r2SCAN on r2SCAN+rVV10 geometries run on amorphous HfO2 with 6.7 OH groups/nm², surface Hf atom (bonded to 6 O, and to F of the adsorbate; 3.1 Å below the adsorbate-free surface's top heavy atom) beside intact adsorbed WF6, coverage 0.84 per nm² (remark: one small patch, and a learned potential made the glass; partly dissociated, with a bond stretched by over 18%; a bond of the surface opens) finished: Bader charge of Hf (ground state) = 2.70 e, Bader charge of Hf (with the core hole, counting its charge) = 2.86 e